DFT results

| formula | space group | functional | mean atomic volume [Å³/atom] |
|---|---|---|---|
| filled skutterudite CaOs4Sb12 | Im-3 | r2SCAN | 24.2 |